Task: estimate the HSE06 ΔSCF result for a Hf atom (bonded to 2 H at 1.88 to 1.92 Å and 5 O at 2.01 to 2.33 Å; bonded to the added H; 1.4 Å into the amorphous HfO2 from the interface) at an O vacancy with added 2 H (charge -2; 1.1 Å into the amorphous HfO2 from the interface) in a stack of amorphous HfO₂ film on amorphous SiO₂ (remark: atoms' shifts narrowly missed their lab check; one small model of the interface; the frozen core made Hf's shifts 21% too large in test molecules).
Answer: ΔE_B(Hf 4f) referenced to the average line position inside the a-HfO₂ layer without the defect -1.74 eV